Al₂GaIr₂FeTi₃ (space group No. 38) was studied in DFT (r2SCAN), where its volume per atom equals 14.8 Å³/atom. SnP₄O₁₁ (space group No. 14) was studied in DFT (r2SCAN), where its volume per atom equals 15.4 Å³/atom.